Computed values

At the HSE12s level, the (110) face of V-Cr-Mn compound V4CrMn (#123) (8.1 Å thick film) shows a work function of 4.80 eV.
According to BEEF-vdW, the point defect Cd_Na in Na2RuF6 (sodium ruthenium fluoride) (#162) (1/6 substitution) (remark: doubtful: it includes the strain energy of another functional's geometry) has a substitution energy of 1.90 eV.
According to r2SCAN, the neutral point defect V_Si (next to 4 Ge, 1 Mo, 1 Si and 4 W) in WMoGeSi3 (#123) (calculated in a cell of 48 atoms) has a mean outward shift of the defect site's first shell of neighbours of -0.033 Å and a largest shift of a host atom of 0.193 Å.
At the HSE06 level, the neutral point defect V_S (6-fold site) in Nb6SnS8 (niobium tin sulfide) (#147) (30-atom supercell, elemental reference states) (remark: doubtful: it includes the strain energy of another functional's geometry) shows a formation energy of 3.12 eV.